With optB88-vdW//r2SCAN+rVV10, we obtain for the reaction O-H* + Ru(EtCp)2 → O-Ru(EtCp)* + EtCpH (Ru(EtCp)2 = bis(ethylcyclopentadienyl)ruthenium) at a full inhibitor layer of butanethiol (bound by BuSH + OH* → C4H9S* + H2O; 4.1 per nm²), less one molecule per cell, on amorphous MoO3 with an OH density of 4.1 nm⁻², as a model of native Mo oxide (1.46 nm² supercell) (remark: not checked against measurements; a spectator ligand has slipped on or left its metal; from a constrained structure, not a true saddle; one patch of a glass that a learned potential made) an ETS relative to the separated reactants of 0.61 eV, a surface reaction barrier starting from the adsorbed state of 1.98 eV and a change in transition-state energy on inhibition, inhibited minus uninhibited, most favourable site on each surface of 0.97 eV.
With transition-state theory on optB88-vdW//r2SCAN+rVV10, we obtain for the reaction Ru(PhEt)(Et-chd) → Ru(PhEt)* + Et-chd (Ru(PhEt)(Et-chd) = (1-ethyl-1,4-cyclohexadiene)(ethylbenzene)ruthenium) on OH-terminated wz-CoO(0001), 5.7 bridge-bonded OH per nm², a model for cobalt's native oxide (10 Pa gas pressure, 1.40 nm² cell) (remark: r2SCAN+rVV10 missed its lab check on sticking probabilities; a lower path may exist; this method nearly closes the oxide's gap) a log10 of the back-reaction rate constant in s⁻¹ at 250 °C of 0.9 and a log10 of the reactive uptake coefficient at 250 °C of -4.8.
With optB88-vdW//r2SCAN+rVV10, we obtain for the reaction Ru(dmbd)(CO)3 → Ru(dmbd)(CO)2* + CO (Ru(dmbd)(CO)3 = tricarbonyl(2,3-dimethylbutadiene)ruthenium) on amorphous HfO2 bearing 6.7 fluorine atoms per square nanometer (1.19 nm² supercell) (remark: not checked against measurements; one patch of a glass that a learned potential made; the slab has a lower form) a reaction energy from the separated reactants to the adsorbed products of -0.22 eV, a ΔEr for non-interacting reactants going to non-interacting products of 0.33 eV and a product desorption energy of 0.54 eV.
Calculations on MoF6 adsorbed on a full inhibitor layer of butanethiol (bound by BuSH → C4H9S* + ½ H2; 5.9 per nm²), less one molecule per cell, on clean Mo(110) (1.54 nm² supercell) with optB88-vdW//r2SCAN+rVV10 (remark: not checked against measurements) yield an adsorption energy for molecular (undissociated) adsorption, negative if favorable of -2.07 eV.
Calculations on H2 adsorbed on hydroxylated monoclinic ZrO2(-111), with 4.5 bridging OH per nm², carrying the product of Ru(acac)2(CO)2 → Ru(acac)(CO)2* + acac* (1.33 nm² cell) with transition-state theory on ωB97M-V//r2SCAN+rVV10 (remark: not checked against measurements; the precursor's own reaction is doubtful) yield an activation energy of non-dissociative desorption at 250 °C (Arrhenius) of 0.01 eV, a log10 of the molecular desorption rate constant in s⁻¹ at 150 °C of 12.5, a log10 of the molecular desorption rate constant in s⁻¹ at 250 °C of 12.6, a log10 of the molecular desorption rate constant in s⁻¹ at 350 °C of 12.6 and a log10 of the molecular desorption rate constant in s⁻¹ at 450 °C of 12.6.
With transition-state theory on r2SCAN+rVV10, we obtain for the reaction C8H18O3P* + H2O → OctPO3H2 + OH* at a full inhibitor layer of octylphosphonic acid (bound by OctPO3H2 → PC8H18O3* + ½ H2; 5.7 per nm²) on bare Ru(0001) (1.57 nm² cell, gas at 10 Pa) (remark: this method missed its lab check on layers' densities and losses; a higher saddle may lie on the way; includes a rearrangement of the surface; other bonds change too) an Ea(from adsorbed state, 250 °C) in the Arrhenius rate law of 3.37 eV, a log10 A (s⁻¹), reaction from the adsorbed state, 250 °C of 12.6 and a common logarithm of the forward reaction rate coefficient (per second, from the adsorbed state) at 250 °C of -19.9.
Calculations on the reaction Ru(tmm)(CO)3 → Ru(tmm)(CO)2* + CO* (Ru(tmm)(CO)3 = tricarbonyl(trimethylenemethane)ruthenium) at a full inhibitor layer of pinacolborane (bound by HBpin → HBpin*; 2.2 per nm²), less one molecule per cell, on bare TiN(100) (1.78 nm² cell) with r2SCAN+rVV10 (remark: not checked against measurements; its electronic state is in doubt; the inhibitors move aside, over an unknown barrier) yield a reaction energy from the separated reactants to the adsorbed products of -1.60 eV.
With transition-state theory on optB88-vdW//r2SCAN+rVV10, we obtain for the reaction Hf(NMe2)4 → C8H23HfN4* + H* (by C-H scission; Hf(NMe2)4 = tetrakis(dimethylamido)hafnium) at a full inhibitor layer of pinacolborane (bound by HBpin → BC6H12O2* + ½ H2; 2.7 per nm²) on clean W(110) (10 Pa gas pressure, 1.48 nm² cell) (remark: not checked against measurements; a product has no bond to the surface, and might desorb; with estimated vibrations) a log10 of the back-reaction rate constant in s⁻¹ at 250 °C of -0.5.
With transition-state theory on rev-vdW-DF2//r2SCAN+rVV10, we obtain for bis(ethylcyclopentadienyl)ruthenium adsorbed on a full inhibitor layer of butanethiol (bound by BuSH + OH* → C4H9S* + H2O; 5.8 per nm²) on hydroxylated hexagonal La2O3(0001) (10.0 OH/nm²) (10 Pa gas pressure, 1.20 nm² cell) (remark: not checked against measurements; crowded by its periodic images; the slab has a lower form; the surface has many forms, and lower ones may exist; with estimated vibrations) a lg θeq for molecular adsorption at 250 °C, with no reactions considered of -10.4.
Calculations on the reaction [C7H5O2]* + Ru(tmm)(CO)3 → [C7H5O2]Ru(tmm)(CO)2* + CO (Ru(tmm)(CO)3 = tricarbonyl(trimethylenemethane)ruthenium) at a full inhibitor layer of benzoic acid (bound by PhCOOH + OH* → C7H5O2* + H2O; 3.4 per nm²) on a-SiO2 with a surface OH coverage of 4.1 per nm² (10 Pa gas pressure, 1.45 nm² cell) with transition-state theory on HSE06-D3(BJ)//r2SCAN+rVV10 (remark: not checked against measurements; one patch of a glass that a learned potential made; the slab has a lower form; with estimated vibrations) yield a base-10 logarithm of the per-site net rate in s⁻¹ at 150 °C, assuming no competing reactions of -18.9, a base-10 logarithm of the per-site net rate in s⁻¹ at 250 °C, assuming no competing reactions of -15.6 and a base-10 logarithm of the per-site net rate in s⁻¹ at 350 °C, assuming no competing reactions of -13.4.
With HSE06-D3(BJ)//r2SCAN+rVV10, we obtain for the reaction O-H* + TiCl4 → O-TiCl3* + HCl at a full inhibitor layer of acetylacetone (enol) (bound by Hacac + OH* → C5H7O2* + H2O; 2.0 per nm²) on a-TiO2 with a surface OH coverage of 4.1 per nm² (1.46 nm² supercell) (remark: not checked against measurements; from a constrained structure, not a true saddle; one patch of a glass that a learned potential made; the products lie above the transition state) an ETS relative to the separated reactants of -0.94 eV and a change in transition-state energy on inhibition, inhibited minus uninhibited, most favourable site on each surface of 0.35 eV.
With transition-state theory on r2SCAN+rVV10, we obtain for the reaction MoCl5 → MoCl4* + Cl* at a full inhibitor layer of butanethiol (bound by BuSH → C4H9S* + ½ H2; 6.5 per nm²) on bare NiAl(110) (0.92 nm² cell, gas at 10 Pa) (remark: not checked against measurements; a higher saddle may lie on the way; a surface atom is drawn up, over an unknown barrier; an unconfirmed saddle; the adsorbed precursor is ionized, so this holds only at about one per cell; the inhibitors move aside, over an unknown barrier; with estimated vibrations) a log10 A (s⁻¹), reaction from the adsorbed state, 400 °C of 12.3 and a common logarithm of the forward reaction rate coefficient (per second, from the adsorbed state) at 400 °C of -2.1.
Calculations on the reaction HfCp(NMe2)3 → Hf(C5H5)(NMe2)2* + NMe2* (with further changes of bonds; HfCp(NMe2)3 = (cyclopentadienyl)tris(dimethylamido)hafnium) on bare NiSi(010), in the setting Pnma, whose b is the shortest axis (1.13 nm² cell) with r2SCAN+rVV10 (remark: this method missed its lab check on barriers; crowded by its periodic images; the slab has a lower form) yield a surface reaction barrier starting from the adsorbed state of 0.14 eV and an ETS relative to the separated reactants of -2.18 eV.
Calculations on tetrakis(dimethylamido)hafnium adsorbed on a full inhibitor layer of butanethiol (bound by BuSH + NH2* → C4H9S* + NH3; 3.4 per nm²), less one molecule per cell, on Si(100)-(2×1) with one Si–NH2 and one Si–H per dimer and all Si–NH2 sites along the same edge of the row (1.18 nm² supercell) with transition-state theory on HSE06-D3(BJ)//r2SCAN+rVV10 (remark: not checked against measurements; with estimated vibrations) yield an activation energy of non-dissociative desorption at 250 °C (Arrhenius) of 0.75 eV, a log10 of the molecular desorption rate constant in s⁻¹ at 150 °C of 10.1, a log10 of the molecular desorption rate constant in s⁻¹ at 250 °C of 11.8 and a log10 of the molecular desorption rate constant in s⁻¹ at 350 °C of 13.0.
With rev-vdW-DF2//r2SCAN+rVV10, we obtain for the reaction Ru(C6H6)(chd·H)* + H2 → RuH(C6H6)* + chd·H2 on amorphous WO3 with 4.1 OH per nm² (a model of tungsten's native oxide), carrying the product of O-H* + Ru(C6H6)(chd) → O-Ru(C6H6)(chd·H)* (1.46 nm² supercell) (remark: not checked against measurements; one patch of a glass that a learned potential made; other bonds change too; the gaseous product is hardly bound there) a reaction energy from the separated reactants to the adsorbed products of 0.25 eV.
With transition-state theory on r2SCAN+rVV10, we obtain for the reaction Cu(hfac)2 → Cu(hfac)* + hfac* (Cu(hfac)2 = bis(hexafluoroacetylacetonato)copper) at a full inhibitor layer of butanethiol (bound by BuSH → C4H9S* + ½ H2; 6.1 per nm²) on bare Cu(111) (1.48 nm² cell, gas at 10 Pa) (remark: not checked against measurements; a surface atom is drawn up, over an unknown barrier; from a constrained structure, not a true saddle; the product can fall back, so it assumes a further step that takes 1 s; with estimated vibrations) a base-10 logarithm of the per-site net rate in s⁻¹ at 150 °C, assuming no competing reactions of -27.6, a base-10 logarithm of the per-site net rate in s⁻¹ at 250 °C, assuming no competing reactions of -25.0 and a base-10 logarithm of the per-site net rate in s⁻¹ at 350 °C, assuming no competing reactions of -23.2.
Calculations on the reaction Hf(NMe2)4 → C8H23HfN4* + H* (by C-H scission; Hf(NMe2)4 = tetrakis(dimethylamido)hafnium) at a full inhibitor layer of butylphosphonic acid (bound by BuPO3H2 → PC4H10O3* + H*; 3.8 per nm²), less one molecule per cell, on clean (001) surface of C54-TiSi2 (10 Pa gas pressure, 1.57 nm² cell) with transition-state theory on rev-vdW-DF2//r2SCAN+rVV10 (remark: not checked against measurements; assumes that the H is carried off; the slab has a lower form; with estimated vibrations) yield a base-10 logarithm of the per-site net rate in s⁻¹ at 150 °C, assuming no competing reactions of -11.5, a base-10 logarithm of the per-site net rate in s⁻¹ at 250 °C, assuming no competing reactions of -10.7 and a base-10 logarithm of the per-site net rate in s⁻¹ at 350 °C, assuming no competing reactions of -10.1.
Calculations on the reaction O-[C3H9Si]* + Hf(NMe2)4 → O-Hf(NMe2)3* + [C3H9Si]NMe2 (Hf(NMe2)4 = tetrakis(dimethylamido)hafnium) at a full inhibitor layer of (dimethylamino)trimethylsilane (bound by SiMe3(NMe2) + H* → SiC3H9* + C2H7N; 2.5 per nm²), less one molecule per cell, on a-Si2N2O surface with 1.7 NH2 nm⁻², 3.4 OH nm⁻² and 3.4 NH nm⁻² (1.18 nm² supercell) with r2SCAN+rVV10 (remark: not checked against measurements; its edge-sharing tetrahedra may be unusually reactive; one patch of a glass that a learned potential made; the slab has a lower form) yield a reaction energy from the separated reactants to the adsorbed products of -0.32 eV and a ΔEr for non-interacting reactants going to non-interacting products of -0.66 eV.
With transition-state theory on r2SCAN+rVV10, we obtain for the reaction Ge-H* + MoO2Cl2 → Ge-(MoO2Cl2·H)* on Si0.5Ge0.5(100) surface in which each Si–Ge dimer has OH on Si and H on Ge, with the OH alternating between the two sides of the row (10 Pa gas pressure, 1.22 nm² cell) (remark: this method missed its lab check on sticking probabilities; a lower, reacted state exists; one random arrangement of the alloy; the product can fall back, so it assumes a further step that takes 1 s; with estimated vibrations) a base-10 logarithm of the per-site net rate in s⁻¹ at 150 °C, assuming no competing reactions of -5.0, a base-10 logarithm of the per-site net rate in s⁻¹ at 250 °C, assuming no competing reactions of -6.8, a base-10 logarithm of the per-site net rate in s⁻¹ at 350 °C, assuming no competing reactions of -7.9 and a base-10 logarithm of the per-site net rate in s⁻¹ at 450 °C, assuming no competing reactions of -8.8.
With transition-state theory on HSE06-D3(BJ)//r2SCAN+rVV10, we obtain for the reaction Co(C5H5)(CO)* + H2 → Co(C5H5)(CO)(H2) (which leaves the surface, with the co-reactant's H-H bond parted) on amorphous Si3N4 with 4.3 NH2 and 4.3 NH per nm², carrying the product of CoCp(CO)2 → Co(C5H5)(CO)* + CO (10 Pa gas pressure, 1.16 nm² cell) (remark: not checked against measurements; a lower path may exist; a spin crossing wasn't calculated; a structure isn't fully relaxed; its edge-sharing tetrahedra may be unusually reactive; its electronic state is in doubt; one patch of a glass that a learned potential made; the precursor's own reaction is doubtful; the slab has a lower form) a base-10 logarithm of the per-site net rate in s⁻¹ at 150 °C, assuming no competing reactions of -4.1, a base-10 logarithm of the per-site net rate in s⁻¹ at 250 °C, assuming no competing reactions of -2.5, a base-10 logarithm of the per-site net rate in s⁻¹ at 350 °C, assuming no competing reactions of -1.3 and a base-10 logarithm of the per-site net rate in s⁻¹ at 450 °C, assuming no competing reactions of -0.5.
With transition-state theory on r2SCAN+rVV10, we obtain for the reaction Hf(NMe2)4 → C8H23HfN4* + H* (by C-H scission; Hf(NMe2)4 = tetrakis(dimethylamido)hafnium) at a full inhibitor layer of butanal (bound by butanal → C4H7O* + ½ H2; 6.1 per nm²), less one molecule per cell, on clean Co(0001) (10 Pa gas pressure, 1.47 nm² cell) (remark: not checked against measurements; a product has no bond to the surface, and might desorb; an unconfirmed saddle; the inhibitors move aside, over an unknown barrier; the reference layer relaxed to a lower form; with estimated vibrations) a log10 of the back-reaction rate constant in s⁻¹ at 250 °C of 7.3.
With transition-state theory on HSE06-D3(BJ)//r2SCAN+rVV10, we obtain for the reaction Ru(tmm)(CO)3 → Ru(tmm)(CO)2* + CO (Ru(tmm)(CO)3 = tricarbonyl(trimethylenemethane)ruthenium) at a full inhibitor layer of aniline (bound by aniline + OH* → C6H6N* + H2O; 4.3 per nm²), less one molecule per cell, on a-InGaZnO4 with a surface OH coverage of 6.9 per nm² (10 Pa gas pressure, 1.16 nm² cell) (remark: not checked against measurements; a higher saddle may lie on the way; one patch of a glass that a learned potential made; the slab has a lower form; with estimated vibrations) a common logarithm of the forward reaction rate coefficient (per second, from the adsorbed state) at 250 °C of -18.2.
Calculations on MoO2Cl2 adsorbed on a full inhibitor layer of butanethiol (bound by BuSH → C4H9S* + ½ H2; 5.7 per nm²), less one molecule per cell, on clean Ir(111) (1.59 nm² supercell) with transition-state theory on rev-vdW-DF2//r2SCAN+rVV10 (remark: not checked against measurements; the adsorbed precursor is ionized, so this holds only at about one per cell; with estimated vibrations) yield an activation energy of non-dissociative desorption at 400 °C (Arrhenius) of 0.67 eV, a log10 of the molecular desorption rate constant in s⁻¹ at 250 °C of 10.0, a log10 of the molecular desorption rate constant in s⁻¹ at 400 °C of 11.4 and a log10 of the molecular desorption rate constant in s⁻¹ at 550 °C of 12.3.
Calculations on the reaction Ru(tmm)(CO)3 → Ru(tmm)(CO)2* + CO (Ru(tmm)(CO)3 = tricarbonyl(trimethylenemethane)ruthenium) on bare amorphous Al2O3 (1.11 nm² cell, gas at 10 Pa) with transition-state theory on optB88-vdW//r2SCAN+rVV10 (remark: r2SCAN+rVV10 missed its lab check on sticking probabilities; one patch of a glass that a learned potential made; the adsorbed molecule has a nearly broken bond) yield an Ea(from adsorbed state, 250 °C) in the Arrhenius rate law of 1.29 eV and a common logarithm of the forward reaction rate coefficient (per second, from the adsorbed state) at 250 °C of 2.3.